When Sn₄AuNi₂ (R-3m, no. 166) is calculated with RPBE (remark: not checked against measurements), the squared Drude plasma energy (along a) is 35.4 eV² and the squared Drude plasma energy (along c) is 16.9 eV².